According to HSE06 on r²SCAN geometries, an O atom (bonded to 3 In and 1 Zn; 3.27 Å from the defect) at an O vacancy holding one H (charge +1; as H on metal; the missing O was bonded to 4 In; nearest metals In at 2.2 Å, In at 2.2 Å, In at 2.3 Å, In at 2.3 Å and In at 3.4 Å) in amorphous In-Ga-Zn oxide (In:Ga:Zn = 10:1:1) (remark: such values missed their lab check; a learned potential made the glass) has a ¹⁷O QCC (C_Q) of 2.37 MHz.

According to DFT (r2SCAN), an O atom (bonded to 3 In and 1 Ga; 3.78 Å from the defect) at interstitial H (charge +1; as a hydroxyl; nearest metals Ga at 2.4 Å, Ga at 2.5 Å, Zn at 2.7 Å, Ga at 3.0 Å and Ga at 3.1 Å) in InGaZnO₄ with an amorphous structure (remark: such values missed their lab check; a learned potential made the glass) has a ¹⁷O QCC (C_Q) of -2.11 MHz and an electric field gradient asymmetry parameter of 0.88.

At the DFT (r2SCAN) level, an O atom (bonded to 2 In, 1 Ga and 1 Zn; 3.72 Å from the defect) at an O vacancy (charge 0; the missing O was bonded to 1 In, 1 Ga and 2 Zn; nearest metals Zn at 1.8 Å, Ga at 2.1 Å, In at 2.5 Å, Zn at 2.6 Å and Zn at 2.9 Å) in amorphous In-Ga-Zn-O (In:Ga:Zn = 1:1:2) (remark: such values missed their lab check; a learned potential made the glass; the sign means little, as η is near 1) shows a ¹⁷O QCC (C_Q) of -2.61 MHz and an electric field gradient asymmetry parameter of 0.95.

According to HSE06 on r²SCAN geometries, an O atom (bonded to 2 In, 1 Ga and 1 Zn; 2.95 Å from the defect) at interstitial H (charge -1; as H on metal; nearest metals In at 1.8 Å, In at 1.9 Å, Ga at 2.8 Å, In at 3.4 Å and Ga at 3.5 Å) in amorphous In-Ga-Zn oxide (In:Ga:Zn = 2:1:1) (remark: such values missed their lab check; a learned potential made the glass; usually not the lowest form at this charge) has a ¹⁷O QCC (C_Q) of -2.10 MHz.